Calculated properties

crystal	space group	case	functional	remark	result
reaction CoCp(CO)2* → Co(cyclo[CCHCHCHCH])(CO)2* + H* on Al/Co-terminated CoAl(110)	-	-	harmonic transition-state theory on rev-vdW-DF2	this method missed its lab check on barriers; the program warned about an electronic state; it probably has a faster way to split	log10(k$_1$/s⁻¹), forward step, T = 200 °C 12.1; log10(k$_1$/s⁻¹), forward step, T = 300 °C 12.2; log10(k$_1$/s⁻¹), forward step, T = 400 °C 12.3
surface reaction cyclo[CH(SiCl$_2$)CHCHCHCH](ads) → Cp(ads) + SiCl$_2$(ads) on δ-Ni$_2$Si(100) with Ni termination (b < a < c setting)	-	-	harmonic transition-state theory on RPBE//rev-vdW-DF2	-	log10(k$_1$/s⁻¹), forward step, T = 200 °C 2.6; log10(k$_1$/s⁻¹), forward step, T = 300 °C 4.7; log10(k$_1$/s⁻¹), forward step, T = 400 °C 6.2; log10 of the backward rate constant in site⁻¹ s⁻¹ at 300 °C and unit coverages 5.2
hydrogenated amorphous silicon carbon nitride (SiCN:H) with 39 at.% H (model composition Si$_{36}$N$_{22}$C$_{28}$H$_{54}$)	-	reaction Si-C + H2 → Si-H + H-C of one molecule with one Si-C bond, one representative 1.85 Å bond forming angles of 106°, 110° and 116° at C, with 1 H, 1 N and 2 C substituents on the attacked Si and 1 H and 3 Si on the leaving C	PBE0-D3(BJ) on r2SCAN+rVV10 geometries	the same calculation in r2SCAN+rVV10 missed its lab check on reaction energies; the glass is a bond-switching model	ΔE$_r$ with respect to the isolated gas molecule and the empty glass host (exothermic if < 0) 1.46 eV
elementary step MoO(NH)Cl* → MoOCl* + NH* on the Mo/N termination of β-Mo$_2$N(001)	-	-	harmonic transition-state theory on RPBE//rev-vdW-DF2	-	log10(k$_1$/s⁻¹), forward step, T = 200 °C 2.6; log10(k$_1$/s⁻¹), forward step, T = 300 °C 4.4; log10(k$_1$/s⁻¹), forward step, T = 400 °C 5.6; log10 of the backward rate constant in site⁻¹ s⁻¹ at 300 °C and unit coverages 2.1
AsH$_3$ on clean Co(0001)	-	undissociated, 1.19 molecules/nm²	r2SCAN+rVV10	at best metastable, as a reacted form is lower in r2SCAN+rVV10	shortest bond length between an As atom of the adsorbate and an Co atom of the surface 2.31 Å; largest Δd(As-H) on adsorption -0.005 Å
4H-silicon carbide	-	$\mathrm{Ir_{Si}}$, Si_h site, net magnetic moment 2 μB when the charge is -1 and 3 μB when it is -2	HSE06 hybrid DFT	-	generalised configuration coordinate offset ΔQ between the -1 and -2 charge states 0.66 amu^½ Å; maximum ionic displacement between the -1 and -2 charge states 0.06 Å
wurtzite GaN with Ca on 4.17% of the cation sites and Si on 4.17% of the cation sites	-	stress-free, one quasi-random Ga44Ca2Si2N48 cell, single domain	r2SCAN+rVV10	not checked against measurements	elastic stiffness C$_{11}$ 344 GPa; elastic stiffness C$_{12}$ 134 GPa; elastic stiffness C$_{13}$ 103 GPa; elastic stiffness C$_{33}$ 376 GPa; elastic stiffness C$_{44}$ 91 GPa
*SiI$_3$CH$_3$ → *SiI$_2$CH$_3$ + *I on C54-TiSi$_2$(111) (Si-terminated)	-	-	harmonic transition-state theory on optB88-vdW//rev-vdW-DF2	the same calculation in rev-vdW-DF2 missed its lab check on barriers	log10(k$_1$/s⁻¹), forward step, T = 200 °C 9.4; log10(k$_1$/s⁻¹), forward step, T = 300 °C 9.9; log10(k$_1$/s⁻¹), forward step, T = 400 °C 10.3; log10 of the backward rate constant in site⁻¹ s⁻¹ at 300 °C and unit coverages 1.3; reactive sticking coefficient at 300 °C (log10) -1.1
the Σ5 (210)[001] symmetric tilt grain boundary in fcc Al	-	-	RPBE	the same calculation in r2SCAN missed its lab check	grain-boundary energy, γ$_{GB}$ 0.497 J/m2
amorphous In-Zn mixed oxide with a molar In-to-Zn ratio of 1:3	-	Zn atom (neighbours O at 1.94, 1.96 and 2.10 Å; H at 1.57 Å; nearest metal Zn at 2.82 Å; 1.57 Å from the defect) at an O vacancy holding one H (charge -1; as H on metal; the missing O was bonded to 1 In and 3 Zn; nearest metals In at 1.4 Å, Zn at 1.8 Å, Zn at 2.1 Å, Zn at 2.7 Å and Zn at 3.3 Å)	r2SCAN meta-GGA	such values missed their lab check; a learned potential made the glass; it may ionize in a larger cell; metals trap two of the electrons, and in HSE06 such forms are almost never as stable as charge +1; the sign means little, as η is near 1	nuclear quadrupole coupling constant C_Q of ⁶⁷Zn 26.1 MHz; quadrupole asymmetry parameter η 1
SiF$_2$(ads) → SiF(ads) + F(ads) on Si-terminated tetragonal WSi$_2$(112)	-	-	harmonic transition-state theory on optB88-vdW//rev-vdW-DF2	the same calculation in rev-vdW-DF2 missed its lab check on barriers; the surface itself rearranges	log10(k$_1$/s⁻¹), forward step, T = 200 °C 4.0; log10(k$_1$/s⁻¹), forward step, T = 300 °C 5.5; log10(k$_1$/s⁻¹), forward step, T = 400 °C 6.5; log10 of the backward rate constant in site⁻¹ s⁻¹ at 300 °C and unit coverages 5.3; reactive sticking coefficient at 300 °C (log10) 0.0
non-crystalline SiOCN with 11 atom % H (represented by Si$_{40}$O$_{40}$N$_{18}$C$_{10}$H$_{14}$)	-	reaction Si-N + HF → Si-F + H-N of one molecule with one Si-N bond, at one 1.73 Å bond picked for a low transition state, with the attacked Si bonded to 2 O, 1 N and 1 C, and the leaving N to 3 Si at angles of 107° and 135° to the bond, at the transition state	r2SCAN+rVV10	the glass is a bond-switching model; the highest of 2 saddles; the attacked bond doesn't fully break	interatomic distance from the attacked Si center to the leaving-group N 1.87 Å; distance between the attacked Si and the F of the molecule 1.98 Å; separation of the migrating hydrogen from the molecule-derived fluorine 1.82 Å; distance between the leaving N and the transferred H 1.03 Å
gas-phase reaction Hf(OMe)4 + H2S → Hf(OMe)3(SH) + MeOH	-	-	transition-state theory on r2SCAN-D4//PBE0-D3(BJ)	not checked against measurements; the saddle lies below the separated products; the barrier from the reactants' complex may be much higher	base-10 logarithm of the per-molecule reaction rate in s⁻¹ at 200 °C and p(co-reactant) = 100 Pa 2.7; base-10 logarithm of the per-molecule reaction rate in s⁻¹ at 300 °C and p(co-reactant) = 100 Pa 2.8; base-10 logarithm of the per-molecule reaction rate in s⁻¹ at 400 °C and p(co-reactant) = 100 Pa 2.9
a free-standing (112) film of 12 cation layers cut from tetragonal (P42/nmc) ZrO2	-	indexed on a 3.6 × 3.6 × 5.2 Å cell, bare	r2SCAN+rVV10	not checked against measurements	mean cation–anion bond length in cation layer 1 (numbered from the surface, average of the two faces) 2.090 Å; mean cation–anion bond length in cation layer 2 (numbered from the surface, average of the two faces) 2.116 Å; mean cation–anion bond length in cation layer 3 (numbered from the surface, average of the two faces) 2.167 Å; mean cation–anion bond length in cation layer 4 (numbered from the surface, average of the two faces) 2.141 Å; mean cation–anion bond length in cation layer 5 (numbered from the surface, average of the two faces) 2.163 Å; mean cation–anion bond length in cation layer 6 (numbered from the surface, average of the two faces) 2.155 Å
pristine (100) surface of TiN	-	reaction MoCl5 → MoCl4* + Cl* at a full inhibitor layer of CF3COOH (bound by CF3COOH → C2O2F3* + ½ H2; 5.6 per nm²), A = 1.78 nm² per cell	r2SCAN+rVV10	not checked against measurements; from a constrained structure, not a true saddle	TS energy relative to separated reactants 1.94 eV; transition-state energy relative to the adsorbed state 2.30 eV; ΔE$_{TS}$ = E$_{TS}$(with inhibitor) − E$_{TS}$(without inhibitor), best site on each surface 7.57 eV
a 5-atom Ru cluster on monolayer MoSe2	-	lowest form found, unreacted with the surface	rev-vdW-DF2	the same calculation in r2SCAN+rVV10 missed its lab check	−E$_{form}$ per atom of the adsorbed cluster, relative to isolated adatoms (positive = stable) 1.43 eV; dissociation energy for loss of one atom as an isolated adatom 1.73 eV; energy per atom above the bulk-metal reference 2.93 eV; E$_b$ = (E$_{slab}$ + n E$_{atom}$ − E$_{cluster}$/slab)/n 4.23 eV
Si$_4$O$_5$N$_2$ (amorphous)	-	one HCl molecule, passing through a ring of 6 Si, 1 N and 5 O at one periodic cell's bottleneck, centred 1.93 Å from the nearest atom of the undisturbed structure, closest contact 2.25 Å between H of the gas and O of the glass	r2SCAN+rVV10	a learned potential made the glass; for the intact gas, which may also react with the glass	length of the diffusive jump over the energy barrier 6.8 Å; max. net displacement of a matrix atom in the diffusion jump 0.2 Å; migration energy E$_m$ for that individual jump from its shallower side, computed with coarser settings 2.12 eV; energy barrier for that single jump from its lower-energy side at coarser settings 2.81 eV
boron nitride (BN)	No. 216	substitutional S on the N site at the (111) intrinsic stacking fault, in the q = +1 charge state	HSE06 on r2SCAN geometries	not checked against measurements	dopant segregation energy at the site closest to the fault plane, taken from the side of the polar fault with the lower dopant energy, negative values meaning segregation is favored -0.082 eV; dopant segregation energy at the most favorable site near the fault, taken from the side of the polar fault with the lower dopant energy, negative values meaning segregation is favored -0.115 eV
otherwise clean Si(001)-2×1 with one P atom in the nearest top site of the same kind that isn't bonded to the site	-	reaction SiH2Cl* → SiH2* + Cl* (decomposition of an adsorbed fragment; the group's Cl moves to a surface Si atom that is three or more bonds from its site, and its Si atom bonds to a surface Si atom that is two bonds from its site) at the two atoms of one dimer (Si-SiH2Cl and Si-Cl), A = 2.36 nm² per surface cell	rev-vdW-DF2//r2SCAN+rVV10	r2SCAN+rVV10 missed its lab check on barriers; a state with two lone dangling bonds may have a lower, spin-polarized form	forward barrier from the beginning of the reaction path 0.51 eV; overall kinetic barrier (largest cumulative energy climb between any state and a later one) 0.51 eV
CH$_2$CCHC* → CH$_2$C* + CHC* reaction on silicon-terminated PtSi(011) (axes b < a < c)	-	-	harmonic transition-state theory on rev-vdW-DF2	this method missed its lab check on barriers; the surface itself rearranges	log10 of the backward rate constant in site⁻¹ s⁻¹ at 300 °C and unit coverages 5.6
Ru(0001) (clean surface)	-	reaction C4H9S* + H2O → BuSH + OH* at a full inhibitor layer of butanethiol (bound by BuSH → C4H9S* + ½ H2; 5.7 per nm²), cell footprint 1.57 nm², gas pressure set to 10 Pa	transition-state theory on rev-vdW-DF2//r2SCAN+rVV10	r2SCAN+rVV10 missed its lab check on layers' densities and losses; a higher saddle may lie on the way	activation energy for reaction out of the adsorbed state from the Arrhenius equation at 250 °C 0.93 eV; lg(k/s⁻¹) for the reaction starting from the adsorbed state, 250 °C 2.6; log10 of the reverse rate constant in s⁻¹ at 250 °C 12.8; log10 of the reaction probability per surface collision at 250 °C -16.9
gaseous Sn(C5Me5)2	-	-	ωB97M-V//PBE0-D3(BJ)	-	ground-spin-state multiplicity 1
gaseous Pt(OAc)⁻	-	rearranged, anion of: (acetato)platinum	ωB97M-V//ωB97X-D3(BJ)	-	spin degeneracy of the electronic ground state 1
loss of one I atom from adsorbed SiHI to the Cu(111) surface, leaving SiH* and I*	-	-	rev-vdW-DF2	not checked against measurements	reaction energy E$_{rxn}$, non-interacting separate adsorbates -0.42 eV